Calculated properties

According to r2SCAN, monoclinic CaPdZn in #12 has a nearest-neighbour bond length d(Pd–Zn) of 2.55 Å and a nearest-neighbour bond length d(Ca–Pd) of 3.03 Å.
At the r2SCAN level, orthorhombic Ca2AuZn5 in #63 shows a closest Zn–Zn contact distance of 2.49 Å, a nearest-neighbour bond length d(Au–Zn) of 2.59 Å and a nearest-neighbour bond length d(Ca–Zn) of 3.07 Å.